| formula | space group | method | magnetic moment [Bohr magnetons per atom] |
|---|---|---|---|
| CoNi₂Hg | P4/mmm, tetragonal | PBEsol+SOC | 0.6 |